First-principles data

* methylated a-SiO2 (SiOCH model) with 2.8 Si-CH3 and 1.4 OH per nm², reaction O-H* + Ru(tmm)(CO)3 → O-Ru(CO)3(tmm·H)* (Ru(tmm)(CO)3 = tricarbonyl(trimethylenemethane)ruthenium) at a full inhibitor layer of butyltrihydroxysilane (bound by Si(nBu)(OH)3 → SiC4H11O3* + H*; 2.8 per nm²), less one molecule per cell,, at a gas pressure of 10 Pa, in a 1.45 nm² simulation cell: transition-state theory on rev-vdW-DF2//r2SCAN+rVV10 (remark: not checked against measurements; a higher saddle may lie on the way; a surface atom is drawn up, over an unknown barrier; an unconfirmed saddle; one patch of a glass that a learned potential made; the product can fall back, so it assumes a further step that takes 1 s; the slab may have a lower form; with estimated vibrations) log10 of the net rate per site in s⁻¹, ignoring competing reactions (150 °C) -14.2, log10 of the net rate per site in s⁻¹, ignoring competing reactions (250 °C) -13.4, log10 of the net rate per site in s⁻¹, ignoring competing reactions (350 °C) -13.4
* amorphous Si3N4 film surface with NH2 and NH site densities of 4.3 and 4.3 nm⁻², respectively, reaction N-H* + TiBr4 → N-TiBr3* + HBr, at a gas pressure of 10 Pa, in a 1.16 nm² simulation cell: transition-state theory on rev-vdW-DF2//r2SCAN+rVV10 (remark: this method missed its lab check on sticking probabilities; includes a surface proton's move; its edge-sharing tetrahedra may be unusually reactive; one patch of a glass that a learned potential made; the adsorbed by-product has given its proton to another atom; the saddle may be that of another motion; the slab has a lower form) log10 of the net rate per site in s⁻¹, ignoring competing reactions (150 °C) 1.2, log10 of the net rate per site in s⁻¹, ignoring competing reactions (250 °C) 3.1, log10 of the net rate per site in s⁻¹, ignoring competing reactions (350 °C) 2.8, log10 of the net rate per site in s⁻¹, ignoring competing reactions (450 °C) 2.4
* amorphous HfO2 surface bearing 6.7 OH groups per nm², reaction SiMe3(OMe) → SiMe3* + OMe* (with further changes of bonds; SiMe3(OMe) = methoxytrimethylsilane), at a gas pressure of 10 Pa, in a 1.19 nm² simulation cell: transition-state theory on rev-vdW-DF2//r2SCAN+rVV10 (remark: this method missed its lab check on sticking probabilities; a lower path may exist; one patch of a glass that a learned potential made; other bonds change too; the product can fall back, so it assumes a further step that takes 1 s; with estimated vibrations) log10 of the net rate per site in s⁻¹, ignoring competing reactions (150 °C) -7.7, log10 of the net rate per site in s⁻¹, ignoring competing reactions (250 °C) -6.9, log10 of the net rate per site in s⁻¹, ignoring competing reactions (350 °C) -6.8, log10 of the net rate per site in s⁻¹, ignoring competing reactions (450 °C) -7.9
* amorphous TiO2 with 4.1 OH per nm², reaction O-H* + Ru(EtCp)2 → O-Ru(EtCp)* + EtCpH (Ru(EtCp)2 = bis(ethylcyclopentadienyl)ruthenium) at a full inhibitor layer of butylphosphonic acid (bound by BuPO3H2 + OH* → PC4H10O3* + H2O; 3.4 per nm²), 1.46 nm² cell, gas at 10 Pa: transition-state theory on r2SCAN+rVV10 (remark: not checked against measurements; from a constrained structure, not a true saddle; its electronic state is in doubt; one patch of a glass that a learned potential made; the final products' energy is unknown; with estimated vibrations) log10 of the net rate per site in s⁻¹, ignoring competing reactions (150 °C) -95.8, log10 of the net rate per site in s⁻¹, ignoring competing reactions (250 °C) -77.8, log10 of the net rate per site in s⁻¹, ignoring competing reactions (350 °C) -65.6
* bare W(110), reaction C6H6N* + H2 → aniline + H* at a full inhibitor layer of aniline (bound by aniline → C6H6N* + ½ H2; 2.0 per nm²), 1.48 nm² cell, gas at 10 Pa: transition-state theory on r2SCAN+rVV10 (remark: this method missed its lab check on layers' densities and losses; a barrierless path may exist; includes a rearrangement of the surface; the adsorbed molecule has a nearly broken bond; the saddle covers only part of the step) log10 of the net rate per site in s⁻¹, ignoring competing reactions (150 °C) -23.6, log10 of the net rate per site in s⁻¹, ignoring competing reactions (250 °C) -15.2, log10 of the net rate per site in s⁻¹, ignoring competing reactions (350 °C) -9.6, log10 of the net rate per site in s⁻¹, ignoring competing reactions (450 °C) -6.3
* clean (110) facet of Mo, reaction GaMe3 → GaMe2* + Me* (GaMe3 = trimethylgallium) at a full inhibitor layer of butanethiol (bound by BuSH → C4H9S* + ½ H2; 5.9 per nm²), at a gas pressure of 10 Pa, in a 1.54 nm² simulation cell: transition-state theory on rev-vdW-DF2//r2SCAN+rVV10 (remark: not checked against measurements; a higher saddle may lie on the way; from a constrained structure, not a true saddle; the inhibitors move aside, over an unknown barrier; the product can fall back, so it assumes a further step that takes 1 s; the top may be a constrained point on the way into the layer; with estimated vibrations) log10 of the net rate per site in s⁻¹, ignoring competing reactions (150 °C) -30.7, log10 of the net rate per site in s⁻¹, ignoring competing reactions (250 °C) -27.6, log10 of the net rate per site in s⁻¹, ignoring competing reactions (350 °C) -25.5
* bare Ru(0001), reaction SiH2(NEt2)2 → SiH(NEt2)2* + H* (SiH2(NEt2)2 = bis(diethylamino)silane), 1.57 nm² cell, gas at 10 Pa: transition-state theory on optB88-vdW//r2SCAN+rVV10 (remark: r2SCAN+rVV10 missed its lab check on sticking probabilities; an upper limit; no saddle was found) log10 of the net rate per site in s⁻¹, ignoring competing reactions (150 °C) 4.3, log10 of the net rate per site in s⁻¹, ignoring competing reactions (250 °C) 4.2, log10 of the net rate per site in s⁻¹, ignoring competing reactions (350 °C) 4.2, log10 of the net rate per site in s⁻¹, ignoring competing reactions (450 °C) 4.2
* clean (111) facet of Pt, reaction HfCpCl3 → Hf(C5H5)Cl2* + Cl* (HfCpCl3 = trichloro(cyclopentadienyl)hafnium), at a gas pressure of 10 Pa, in a 1.07 nm² simulation cell: transition-state theory on rev-vdW-DF2//r2SCAN+rVV10 (remark: this method missed its lab check on sticking probabilities; its electronic state is in doubt; the product can fall back, so it assumes a further step that takes 1 s) log10 of the net rate per site in s⁻¹, ignoring competing reactions (150 °C) 1.7, log10 of the net rate per site in s⁻¹, ignoring competing reactions (250 °C) 0.3, log10 of the net rate per site in s⁻¹, ignoring competing reactions (350 °C) -2.0, log10 of the net rate per site in s⁻¹, ignoring competing reactions (450 °C) -3.6
* amorphous Al2O3 surface bearing 7.2 OH groups per nm², reaction [C5H7O2]* + Mo(MeCp)(CO)2(NO) → [C5H7O2]Mo(MeCp)(CO)(NO)* + CO (Mo(MeCp)(CO)2(NO) = dicarbonyl(methylcyclopentadienyl)(nitrosyl)molybdenum) at a full inhibitor layer of acetylacetone (enol) (bound by Hacac + OH* → C5H7O2* + H2O; 3.6 per nm²), at a gas pressure of 10 Pa, in a 1.11 nm² simulation cell: transition-state theory on r2SCAN+rVV10 (remark: not checked against measurements; an unconfirmed saddle; one patch of a glass that a learned potential made; the slab has a lower form; with estimated vibrations) log10 of the net rate per site in s⁻¹, ignoring competing reactions (150 °C) -16.2, log10 of the net rate per site in s⁻¹, ignoring competing reactions (250 °C) -13.6, log10 of the net rate per site in s⁻¹, ignoring competing reactions (350 °C) -11.9
* clean (111) facet of Cu, reaction Hf(NEtMe)4 → Hf(NEtMe)3* + NEtMe* (Hf(NEtMe)4 = tetrakis(ethylmethylamido)hafnium) at a full inhibitor layer of pyridine (bound by pyridine → C5H4N* + ½ H2; 4.7 per nm²), at a gas pressure of 10 Pa, in a 1.48 nm² simulation cell: transition-state theory on rev-vdW-DF2//r2SCAN+rVV10 (remark: not checked against measurements; a surface atom is drawn up, over an unknown barrier; from a constrained structure, not a true saddle; the final products' energy is unknown; with estimated vibrations) log10 of the net rate per site in s⁻¹, ignoring competing reactions (150 °C) -40.3, log10 of the net rate per site in s⁻¹, ignoring competing reactions (250 °C) -33.7, log10 of the net rate per site in s⁻¹, ignoring competing reactions (350 °C) -29.2
* clean TiN(100), reaction Mo(NtBu)2(NMe2)2 → Mo(NtBu)2(NMe2)* + NMe2* (Mo(NtBu)2(NMe2)2 = bis(tert-butylimido)bis(dimethylamido)molybdenum) at a full inhibitor layer of pyridine (bound by pyridine → C5H4N* + ½ H2; 4.5 per nm²), at a gas pressure of 10 Pa, in a 1.78 nm² simulation cell: transition-state theory on optB88-vdW//r2SCAN+rVV10 (remark: not checked against measurements; a structure isn't fully relaxed; from a constrained structure, not a true saddle; the final products' energy is unknown; with estimated vibrations) log10 of the net rate per site in s⁻¹, ignoring competing reactions (150 °C) -45.8, log10 of the net rate per site in s⁻¹, ignoring competing reactions (250 °C) -38.5, log10 of the net rate per site in s⁻¹, ignoring competing reactions (350 °C) -33.5
* hydroxylated m-ZrO2(-111) with 4.5 bridging OH/nm², reaction [C4H8O]H* + MoO2Cl2 → [C4H8O]MoOCl2(OH)* at a full inhibitor layer of butanal (bound by butanal + H* → C4H9O*; 3.0 per nm²), less one molecule per cell,, at a gas pressure of 10 Pa, in a 1.33 nm² simulation cell: transition-state theory on rev-vdW-DF2//r2SCAN+rVV10 (remark: not checked against measurements; the product can fall back, so it assumes a further step that takes 1 s; with estimated vibrations) log10 of the net rate per site in s⁻¹, ignoring competing reactions (250 °C) -18.6, log10 of the net rate per site in s⁻¹, ignoring competing reactions (400 °C) -15.5, log10 of the net rate per site in s⁻¹, ignoring competing reactions (550 °C) -15.3
* amorphous Ta2O5 surface bearing 4.7 OH groups per nm², reaction O-H* + RuCpEt(CO)2 → O-RuEt(CO)2* + CpH (RuCpEt(CO)2 = dicarbonyl(cyclopentadienyl)(ethyl)ruthenium), at a gas pressure of 10 Pa, in a 1.27 nm² simulation cell: transition-state theory on rev-vdW-DF2//r2SCAN+rVV10 (remark: this method missed its lab check on sticking probabilities; one patch of a glass that a learned potential made; the slab has a lower form; with estimated vibrations) log10 of the net rate per site in s⁻¹, ignoring competing reactions (150 °C) -8.1, log10 of the net rate per site in s⁻¹, ignoring competing reactions (250 °C) -6.3, log10 of the net rate per site in s⁻¹, ignoring competing reactions (350 °C) -5.1, log10 of the net rate per site in s⁻¹, ignoring competing reactions (450 °C) -4.4
* clean Si0.5Ge0.5(100)-p(2×2) with buckled dimers, reaction SiH3Cl → SiH3* + Cl*, at a gas pressure of 10 Pa, in a 1.22 nm² simulation cell: transition-state theory on optB88-vdW//r2SCAN+rVV10 (remark: r2SCAN+rVV10 missed its lab check on sticking probabilities; a by-product's leaving isn't counted; a lower path may exist; no saddle was found; one random arrangement of the alloy; the product can fall back, so it assumes a further step that takes 1 s) log10 of the net rate per site in s⁻¹, ignoring competing reactions (150 °C) 4.5, log10 of the net rate per site in s⁻¹, ignoring competing reactions (250 °C) 2.6, log10 of the net rate per site in s⁻¹, ignoring competing reactions (350 °C) 0.5, log10 of the net rate per site in s⁻¹, ignoring competing reactions (450 °C) -1.1